First-principles data

InNbS₄ (space group P6̄m2, hexagonal) / optB88-vdW / mean density of states in a window of roughly ±0.2 eV centred on E_F 1.026 states/eV per atom
In₃GaSb₄ (space group P3m1, trigonal), (0001) plane strained biaxially by +3% / TPSS (remark: doubtful) / mean density of states in a window of roughly ±0.2 eV centred on E_F 0.044 states/eV per atom
B11 TiAg, pressure: 3 GPa / GGA-PBEsol (remark: doubtful) / mean density of states in a window of roughly ±0.2 eV centred on E_F 0.496 states/eV per atom / average band velocity magnitude at E_F 3.580 10⁵ m/s
Ni₆Ag₂BiSb (space group Pmm2, orthorhombic) / r²SCAN / mean density of states in a window of roughly ±0.2 eV centred on E_F 0.710 states/eV per atom
In₂CdO₄ (space group I4/mmm, tetragonal), pressure: 4 GPa / LDA / mean density of states in a window of roughly ±0.2 eV centred on E_F 0.084 states/eV per atom
Mn₄GaAlP₄ (space group C2/m, monoclinic) / WC / mean density of states in a window of roughly ±0.2 eV centred on E_F 0.864 states/eV per atom / near-E_F spin polarization -31.52 % / max. atomic spin moment m_s 0.474 μB
SbBN₂ (space group P6̄m2, hexagonal) / rVV10 / mean density of states in a window of roughly ±0.2 eV centred on E_F 0.428 states/eV per atom / average band velocity magnitude at E_F 3.634 10⁵ m/s
NbSiC₂ (space group P6₃mc, hexagonal) / GGA-PBEsol / mean density of states in a window of roughly ±0.2 eV centred on E_F 0.402 states/eV per atom / Hill-averaged shear modulus G_H 81.67 GPa / Hill Young's modulus E_H 215.7 GPa / C11 361.4 GPa / C12 116.4 GPa / C13 113.5 GPa